Formula & Symmetry & Case & Method & RPBE energy relative to the lower-energy structure reported for its trial [meV/atom] \\
\hline
c-BN & - & compare: structure & RPBE against the same structure relaxed again & 148 \\
LiLuO2 & I4_1/amd & compare: structure & RPBE against the same structure & 4 \\
NaNbO3 & Fd-3m & compare: structure & RPBE against the same structure relaxed again & 89 \\